Simulation summary

Formula	Symmetry	Functional	Remark	Mixing enthalpy with respect to I4̄2d AgGaS₂ and I4̄2d AgGaTe₂ [meV/atom]
Ag₂Ga₂S₃Te	C2, #5	B1WC	doubtful: it includes the strain energy of another functional's geometry	25.68
AgGaSTe	I2₁2₁2₁, #24	DFT-HSE06	-	38.12